Computed values

Task: estimate the DFT (PBEsol) result for TaPd(101) surface [No. 123] (11.5 Å slab).
Answer: surface energy 2.40 J/m2

Q: What does DFT (PBEsol) give for SrMg2Rh2(100) surface [No. 127] (11.6 Å slab)?
A: The calculated band gap is 0.00 eV.

Task: estimate the DFT-LDA result for Zn3TeSe2 [No. 24].
Answer: volume 21.1 Å³/atom

Q: What does r2SCAN+D3(BJ)-ATM give for Mg2CdO3(010) surface [No. 9] (10.1 Å slab)?
A: The electron affinity is 3.46 eV.

Q: What does rMS-RPBEl give for Mg4VO5 [No. 87] (remark: not the ground state)?
A: The mean electron mass is 0.35 m_e.

Q: What does BEEF-vdW give for the (010) surface of In5NP2As2 [Cm] (8.2 Å film)?
A: The calculated smallest direct gap is 0.866 eV.

Task: estimate the HSE06 hybrid DFT result for a neutral Si vacancy (next to 10 Mo) in Mo10Si5P [No. 5] (32-atom host supercell, chemical potentials taken from the elemental phases) (remark: doubtful: it includes the strain energy of another functional's geometry).
Answer: defect formation energy 3.16 eV

Q: What does HSE06 hybrid DFT give for Nb4W5Mo(110) surface [No. 123] (9.0 Å slab) (remark: doubtful)?
A: The density of states within about 0.2 eV of the Fermi level is 0.550 states/eV per atom.